DFT results

## LiCmSe2 in I41/amd
r2SCAN results
distance to the convex hull: 10 meV per atom
atomization energy per atom: 4.44 eV/atom
calculated density: 6.95 g cm⁻³
total magnetic moment: 0.00 μB per formula unit
SOC-corrected formation energy: -1.825 eV/atom

## LaCe(AsO4)2 in I-4m2
HSE06 results
largest sphere-integrated Ce moment magnitude: 0.95 μ_B

## Nb4RuPt3 in Pmmm
r2SCAN results
Nb 4d partial density of states at the Fermi level per eV per Nb atom: 0.94
Ru 4d partial density of states at the Fermi level per eV per Ru atom: 0.59
Pt 5d partial density of states at the Fermi level per eV per Pt atom: 0.23

## BaMgAuGa2 in Imm2
r2SCAN results
ε_2^inter(3 eV): 11
ε_2^inter(5 eV): 5.7